First-principles data

## titanium monosilicide (space group No. 65), (010)-oriented surface, 16.8 Å thick film
PBEsol results
remark: doubtful: it includes the strain energy of another functional's geometry
surface energy per unit area: 1.49 J/m^2

## AgCuO (space group P4322), (100) surface, 13.2 Å film
LAK results
remark: doubtful: it includes the strain energy of another functional's geometry
surface energy per unit area: 0.94 J/m^2

## Al4PAs2Sb (space group Cm), (010) surface, 4.1 Å film
SevenNet-0 (machine-learned potential) results
surface energy per unit area: 0.46 J/m^2

## LaB<sub>5</sub>C (space group No. 99), (110)-oriented surface, 8.8 Å thick film
r2SCAN+SOC results
remark: doubtful: it includes the strain energy of another functional's geometry
surface energy per unit area: 1.98 J/m^2

## emplectite (CuBiS<sub>2</sub>), (100)-oriented surface, 15.4 Å thick film
r²SCAN results
remark: doubtful: it includes the strain energy of another functional's geometry
surface energy per unit area: 0.36 J/m^2

## MnP-type iridium monosilicide (space group No. 62), (100)-oriented surface, 5.5 Å thick film
PET-MAD-S 1.6 (machine-learned potential) results
surface energy per unit area: 2.68 J/m^2

## GaAl<sub>2</sub>P<sub>3</sub> (space group No. 44), (010)-oriented surface, 17.5 Å thick film
r²SCAN results
remark: doubtful: it includes the strain energy of another functional's geometry
surface energy per unit area: 1.08 J/m^2

## stishovite (silica) (space group No. 136), (110)-oriented surface, 6.0 Å thick film
PBE results
surface energy per unit area: 0.78 J/m^2
lab value: SiO2 (amorphous): mean surface energy = 0.27 J/m² (surface enthalpy)

## ordered Ta<sub>0.5</sub>Nb<sub>0.5</sub>C (space group No. 12), (100)-oriented surface, 15.9 Å thick film
PET-OMAD-S (machine-learned potential) results
surface energy per unit area: 3.33 J/m^2

## 4H-gold, (0001)-oriented surface, 7.2 Å thick film
MACE-MPA-0 (machine-learned potential) results
surface energy per unit area: 0.67 J/m^2
lab value: Au (fcc, Fm-3m): mean surface energy = 1.4 J/m² (solid surface tension)

## CoNiAl<sub>2</sub> (space group No. 4), (001)-oriented surface, 4.6 Å thick film
PBEsol results
surface energy per unit area: 2.14 J/m^2

## TiNiCu (space group No. 107), (110)-oriented surface, 6.5 Å thick film
PBE results
remark: doubtful: it includes the strain energy of another functional's geometry
surface energy per unit area: 1.93 J/m^2

## Heusler Co<sub>2</sub>MnGa, (110)-oriented surface, 6.1 Å thick film
MACE-MPA-0 (machine-learned potential) results
surface energy per unit area: 1.97 J/m^2

## Ca2Si (space group Fm-3m), (111) surface, 4.1 Å film
r²SCAN results
surface energy per unit area: 0.54 J/m^2

## HInO2 (space group Pmn21), (110) surface, 13.6 Å film
MACE-MPA-0 (machine-learned potential) results
surface energy per unit area: 0.76 J/m^2

## ZrFePdSi<sub>2</sub> (space group No. 119), (100)-oriented surface, 7.7 Å thick film
PBE+rVV10L results
remark: doubtful: it includes the strain energy of another functional's geometry
surface energy per unit area: 2.34 J/m^2

## ordered Hf<sub>0.5</sub>Ti<sub>0.5</sub>N (space group No. 187), (11-20)-oriented surface, 7.6 Å thick film
PBEsol results
surface energy per unit area: 2.95 J/m^2

## ordered Ge<sub>0.5</sub>Si<sub>0.5</sub>O<sub>2</sub> (space group No. 65), (100)-oriented surface, 9.2 Å thick film
rigid-ion Morse (force field) results
surface energy per unit area: 2.07 J/m^2

## WMoGeSi3 (space group P4mm), (110) surface, 6.8 Å film
PBEsol results
surface energy per unit area: 2.32 J/m^2

## ordered Sc<sub>0.75</sub>In<sub>0.25</sub>N (space group No. 123), (110)-oriented surface, 11.3 Å thick film
PBE results
remark: doubtful: it includes the strain energy of another functional's geometry
surface energy per unit area: 0.94 J/m^2

## ScNb<sub>2</sub>VB<sub>4</sub> (space group No. 38), (010)-oriented surface, 6.6 Å thick film
MACE-MPA-0 (machine-learned potential) results
surface energy per unit area: 2.73 J/m^2

## Li<sub>3</sub>Ga<sub>2</sub>AlO<sub>6</sub> (space group No. 12), (100)-oriented surface, 8.6 Å thick film
MACE-MPA-0 (machine-learned potential) results
surface energy per unit area: 1.46 J/m^2

## Zn2STe (space group P3m1), (11-20) surface, 4.0 Å film
PET-OMAD-S (machine-learned potential) results
surface energy per unit area: 0.22 J/m^2

## ordered ZnSe<sub>0.5</sub>Te<sub>0.5</sub> (space group No. 160), (11-20)-oriented surface, 4.1 Å thick film
PET-OMat-S+D3(BJ) (machine-learned potential) results
surface energy per unit area: 0.39 J/m^2